Calculated properties

compound, symmetry, case, theory, remark, result
hydroxylated monoclinic ZrO₂ (1̄11) facet with 4.5 μ-OH groups per nm², -, "Si atom (bonded to 4 O, and to O of the surface) of intact adsorbed Si(OEt)4, surface coverage 0.75 nm⁻²", PBEsol ΔSCF on r2SCAN+rVV10 geometries, "its lab check passed, but had no case like this; a bond of the surface opens", "Si 2p3/2 core ionization energy (relative to the vacuum level of the surface with no adsorbate, calibrated using one experimental peak) 107.41 eV"
surface reaction CH₃CH₂I_ads → C₂H₅_ads + I_ads on Ir(111) with 2.9 × 10¹⁴ cm⁻² of preadsorbed CH₂CHCH₂, -, in-plane cell area 1.03 nm², rev-vdW-DF2, "the program warned about an electronic state; the layer rearranges into a higher form than its reference, and a lower one may exist", "C–I distance in the transition state, breaking bond 2.92 Å; ν‡ (magnitude of the imaginary frequency, fixed slab) 256 cm⁻¹; q_Bader(ads) at the TS 0.08 e; ZPE difference between transition state and initial state -0.08 eV"
GaAl7N8, Cm, "B on Al's site, an ordered alloy, on the 4b site with 4 N neighbours at a mean 1.89 Å, in the growth that favours it most, with chemical potentials relative to the elements of -1.45 eV for B and -1.96 eV for Al", r2SCAN with HSE06 band edges + a polaron self-interaction correction, not checked against measurements, E_form at the VBM (q = +1) 1.19 eV
monoclinic hafnium dioxide, -, "scandium-silicon pair (Sc_Hf–Si_Hf), charge -2, spin 1/2, about C1 symmetry, nucleus: O with 1 Si at 1.66 Å, 1 Hf at 2.07 Å and 1 Sc at 2.19 Å, 1.66 Å from the atom with the most spin", DD-PBE0 on HSE06 geometries, -, ¹⁷O hyperfine coupling (A_xx + A_yy + A_zz)/3 -50.1 MHz; ¹⁷O anisotropic HFCC A_aniso (A∥ = A_iso + 2A_aniso) -9.38 MHz; nuclear quadrupole coupling constant of ¹⁷O -3.11 MHz; Voronoi spin population of the atom 0.056 electrons
gaseous SiH2(C2H4), -, name: (ethylene)dihydridosilicon, binary-encounter-Bethe (BEB) theory on G0W0 levels//ωB97X-D3(BJ), not checked against measurements, electron ionization (EI) cross-section peak energy 65 eV
beta-gallia, C2/m, "sulfur dopant on an oxygen site, charge +2, at a 3-fold site of O, C1 symmetry, atom: the defect's S, with 1 O and 3 Ga as neighbours", HSE06 at r2SCAN's lattice, -, highest local vibrational mode (LVM) frequency with only this atom allowed to move 480 cm⁻¹
alpha-aluminium oxide, -, "yttrium-zirconium pair (Y_Al–Zr_Al), lowest-energy structure taken separately for each charge", DD-r2SCAN, the supercell may bias an open shell's anisotropy; not checked against measurements, "rate of change of formation energy with (001) in-plane biaxial tensile strain at charge 0 -872 meV/%; formation energy change per unit tensile strain under [100] uniaxial stress, defect charge 0 -308 meV/%"
entrance-channel complex of the protolysis SnCl₄(g) + CH₃C(O)OH(g) → Sn(CH₃C(O)O)Cl₃(g) + HCl(g), -, singlet spin state, ωB97M-V//ωB97X-D3(BJ), not checked against measurements, ΔH_298 with respect to the isolated reactants -38.7 kJ mol⁻¹
the sublimation Al2(NHtBu)2(NMe2)4(s) → Al2(NHtBu)2(NMe2)4(g), -, "molecular crystal, space group P21/c, 2 formula units per primitive cell", rev-vdW-DF2, this method missed its lab check on differences between like compounds; this functional's sublimation energies depend on the pseudopotentials, Δ_subH at 298 K 132.5 kJ mol⁻¹
SiH₃SiH₂ adsorbed on Br-precovered (7.9 nm⁻²) Si-terminated TaSi₂(101̄2), -, in-plane cell area 1.53 nm², rev-vdW-DF2, this method missed its lab check on clean surfaces; the surface itself rearranges; an adsorbed state may be short-lived; the layer has a lower arrangement that the search missed; may include a further rebuilding of the surface; the clean surface was searched harder than the layer, "change in adsorbate binding energy from the clean surface (positive = weakened, negative = strengthened) 1.99 eV"
W_4/α-MoO₃(010) (clean surface), -, "lowest total energy among the structures sampled, no cluster-surface reaction", GGA-PBEsol, "the same calculation in r2SCAN+rVV10 missed its lab check; an atom lies within the surface; includes a change of depth between the clusters; a larger cell may hold a lower, longer shape; rests on an intact structure that is metastable against reacting with the surface", fragmentation energy into adsorbed clusters of 2 and 2 atoms -0.18 eV
"Sc- and H-doped o-HfO₂ (Pca2₁), Sc on 3.12% of cation sites and H on 1.56% of anion sites", -, "fully relaxed, one Hf₃₁ScO₆₃H SQS, uniform shift-across (SA) switching path through Pbcm, O passing through the cation planes", HSE06 on r2SCAN+rVV10 geometries, not checked against measurements, energy barrier for polarization reversal 193.5 meV per formula unit
reaction Ni(dmap)2* → Ni(dmap)* + dmap* on Ni/Si-terminated NiSi(111), -, dmap: 1-dimethylamino-2-propoxide, harmonic transition-state theory on rev-vdW-DF2, this method missed its lab check on barriers, "log10 k_f(200 °C) in s⁻¹ 9.6; log10 k_f(300 °C) in s⁻¹ 10.1; log10 k_f(400 °C) in s⁻¹ 10.5; log₁₀(k_−1/s⁻¹), reverse step, per site with θ = 1 for each reacting adsorbate, T = 300 °C 1.7"
non-crystalline In–Ga–Zn oxide with [In]:[Ga]:[Zn] = 1:4:1, -, "In atom (bonded to 6 O at 2.07 to 2.33 Å), non-defective cell, melt-quench realization 7", r2SCAN with semicore states, "such values missed their lab check, which had only other elements; a learned potential made the glass", ¹¹⁵In nuclear quadrupole coupling constant (C_Q) 109 MHz
non-crystalline InGaZnO₄ formed by cooling at 3 kelvin per picosecond, -, "O atom (bonded to 1 In, 1 Ga and 1 Zn; 2.61 Å from the defect) at interstitial H (charge -1; as a hydroxyl; nearest metals Ga at 2.3 Å, Zn at 2.4 Å, Zn at 2.5 Å, Zn at 2.6 Å and In at 2.6 Å)", LAK on r2SCAN geometries, "such values missed their lab check; a learned potential made the glass; it may ionize in a larger cell; metals trap two of the electrons, and in HSE06 such forms are almost never as stable as charge +1", C_Q(¹⁷O) 3.66 MHz
shorted MIM capacitor with a wurtzite AlN(0001) dielectric and Pt(111) electrodes, -, "8 cation planes thick, fcc Pt strained to fit the film, single domain, with 1/3 O added for each outermost cation at its top interface, polarized toward the top interface", PBEsol with a finer k-mesh on r2SCAN+rVV10 geometries, the same calculation in HSE06 missed its lab check; an electrode reconstructed; an interface reacted, n-type Schottky barrier with polarisation pointing away from the interface 2.94 eV; electron injection barrier at the electrode to which the polarization points 1.74 eV; depth of the valence-band maximum below the electrode Fermi level (P away from the interface) 1.24 eV; hole Schottky barrier height with polarization pointing toward the interface 2.44 eV
CH2NH adsorbed on Al-terminated D023-ZrAl3(110), -, -, rev-vdW-DF2, this method missed its lab check on binding energies, adsorption free energy in the harmonic approximation at 200 °C and 10 Pa -0.47 eV; adsorption free energy in the harmonic approximation at 300 °C and 10 Pa -0.19 eV; adsorption free energy in the harmonic approximation at 400 °C and 10 Pa 0.07 eV
gas-phase ligand-exchange reaction NbHF₄ + SiH₄ → NbH₂F₃ + SiH₃F, -, -, transition-state theory with Eckart tunneling on ωB97M-V//ωB97X-D3(BJ), not checked against measurements, "log₁₀ reaction probability per collision (100 °C, high-pressure limit) -14.6; log₁₀ reaction probability per collision (200 °C, high-pressure limit) -12.4; log₁₀ reaction probability per collision (300 °C, high-pressure limit) -10.9; log₁₀ reaction probability per collision (400 °C, high-pressure limit) -9.9"
the gas-phase ligand exchange NbH3Cp2 + Al(CH3)3 → NbH3(CH3)Cp + Al(CH3)2Cp, -, -, transition-state theory with Eckart tunneling on PBE0-D3(BJ)//ωB97X-D3(BJ), not checked against measurements; one step's saddle wasn't found in DFT, "log10 rate constant (cm3 molecule-1 s-1, 100 °C, high-P limit) -37.5; log10 rate constant (cm3 molecule-1 s-1, 200 °C, high-P limit) -31.6; log10 rate constant (cm3 molecule-1 s-1, 300 °C, high-P limit) -28.6; log10 rate constant (cm3 molecule-1 s-1, 400 °C, high-P limit) -26.6"
gaseous TeH(NHtBu), -, name: (tert-butylamido)hydridotellurium, ωB97M-V//ωB97X-D3(BJ), the ion is at best metastable, ΔE for cation relaxation from the neutral equilibrium structure -0.76 eV
bare β-Si3N4(0001), -, "C atom (in C12H9Co2O6; bonded to 3 H and C; one of 3 alike) of reacted dicobalt hexacarbonyl tert-butylacetylene (split into C12H9Co2O6 (on N and Si) and H (on N)), coverage 0.67 per nm²", r2SCAN on r2SCAN+rVV10 geometries, "the surface is metastable, as it has a lower form; other products may be lower", "Bader effective charge of carbon in the ground state 0.00 e; final-state partial charge on C from Bader analysis, including the charge of the core hole -1.08 e; adsorbate's uptake of Bader electrons in response to core ionisation (overstates the charge transfer) 0.15; peak-to-peak variation of the initial-state carbon 1s shift among like atoms 0.38 eV"
amorphous Ga-Zn oxide (Ga:Zn = 2:1), -, O atom (of those within 4 Å) whose 1s level changes most at an O vacancy (charge 0), r²SCAN, such values missed their lab check; a learned potential made the glass; some sites include a lasting rearrangement of the glass, mean absolute ¹⁷O NQCC (C_Q) for the 3 sites with a first coordination shell of 1 Ga and 3 Zn 3.45 MHz
bare C54-phase TiSi₂(001), -, "surface Ti atom (bonded to H and 8 Si; level with the adsorbate-free surface's top heavy atom) beside intact adsorbed SiH(NMe2)3, surface coverage 0.64 nm⁻²", r2SCAN on r2SCAN+rVV10 geometries, "the thin slab distorts; the surface is metastable, as it has a lower form", "Bader effective charge of titanium in the ground state 1.24 e; final-state partial charge on Ti from Bader analysis, including the charge of the core hole 0.84 e"
an intermediate of the gas-phase ligand exchange Ta(CH3O)5 + SiH3N(CH3)2 → Ta(N(CH3)2)(CH3O)4 + SiH3OCH3, -, "singlet, with both the old and the new bonds", ωB97X-D3(BJ), -, d(Ta–O) for the bond broken by the reaction 2.08 Å; Mayer bond order for the tantalum–oxygen bond that undergoes cleavage in the reaction 0.58; d(Si–N) for the bond broken by the reaction 1.85 Å; Mayer bond order for the silicon–nitrogen bond that undergoes cleavage in the reaction 0.79; Ta–N distance (bond formed in the reaction) 2.28 Å; Ta-N Mayer bond order (bond formed by the reaction) 0.45